formula & system & method & remark & initial-state In 1s binding-energy shift (relative to its element's mean in the defect-free film) [eV] & initial-state In 1s binding-energy shift (relative to the same atom without the defect) [eV] \\
\hline
amorphous InGaZnO4 of low density (5.53 g/cm³) & In atom (bonded to 5 O; 3.79 Å from the defect) at an O vacancy holding one H (charge -1; as H on metal; the missing O was bonded to 1 Ga and 2 Zn; nearest metals Zn at 1.8 Å, Zn at 2.5 Å, Ga at 2.7 Å, Zn at 3.4 Å and Ga at 3.8 Å) & DFT-r2SCAN & not checked against measurements; a learned potential made the glass; metals trap two of the electrons, and in HSE06 such forms are almost never as stable as charge +1; without the cell's charged background, about 0.2 eV higher per unit of positive charge; with the core hole its sign may differ & -0.15 & -0.06 \\